Computed values

amorphous InGaZnO<sub>4</sub> with a low mass density of 5.24 g cm⁻³, O atom (neighbours Ga at 1.82 Å (which has 3 O), Zn at 1.86 Å (3 O), In at 2.24 Å (5 O); 2.65 Å from the defect) at an O vacancy holding one H (charge +1; as H on metal; the missing O was bonded to 2 Ga and 2 Zn; nearest metals Ga at 1.8 Å, Ga at 1.9 Å, Zn at 2.6 Å, Zn at 3.3 Å and Zn at 3.6 Å) by r²SCAN (remark: not checked against measurements; a learned potential made the glass; without the cell's charged background, about 0.2 eV higher per unit of positive charge; with the core hole its sign may differ) => initial-state contribution to the O 1s binding energy shift from the average over O atoms in the defect-free film 0.50 eV, O 1s binding energy shift without final-state effects, relative to the same atom in the absence of the defect 0.43 eV